formula & space group & method & energy cost of the most favourable interchange of two atoms of different species [eV] \\
\hline
Re3OsN & P63mc & DFT (r2SCAN) & -0.19 \\